{"compound": "GeSe2 glass", "system": "one He atom, at one cell's lowest site, centred 3.54 Å from the nearest atom of the undisturbed glass, closest contact He to Se 3.54 Å, at rest", "method": "r2SCAN+rVV10", "remark": "a learned potential made the glass", "net atomic charge on He (Bader) [e]": -0.02, "maximum atomic displacement of the glass [Å]": 0.03, "E_strain (glass) [eV]": 0.00}